Calculated properties

* Zn₉Zr₂Sc (R3̄m): r²SCAN formation energy per atom -0.32 eV per atom
* C₁₀H₄Cl₂N₂S (P1̄): r²SCAN+rVV10 formation energy per atom 0.08 eV per atom
* Ir₄Ta₃LiSb₄ (I4̄2m): r²SCAN formation energy per atom -0.65 eV per atom
* RbOsNbO6 (Cm): r²SCAN formation energy per atom -2.00 eV per atom
* C13H12O4 (P21): r²SCAN+rVV10 formation energy per atom -0.26 eV per atom
* RhKFr₂F₆ (Fm3̄m): r²SCAN formation energy per atom -2.63 eV per atom
* PdBr₃ (C2/c): r²SCAN+rVV10 formation energy per atom -0.35 eV per atom
* Rh2Pd4Pt5 (C2/m): r²SCAN formation energy per atom -0.02 eV per atom